Simulation summary

BEEF-vdW gives a Ge substitutional on Al (GeAl) (site 4 of 4) in trigonal CaMg$_3$Al$_8$ intermetallic (P3m1) (1/24 substitution) a density of states N(E) averaged over approximately E$_F$ ± 0.4 eV of 0.427 states/eV per atom.
r²SCAN predicts that a neutral U vacancy in UNi4Zn (F-43m) (24-atom cell) has a density of states N(E) averaged over approximately E$_F$ ± 0.4 eV of 1.021 states/eV per atom.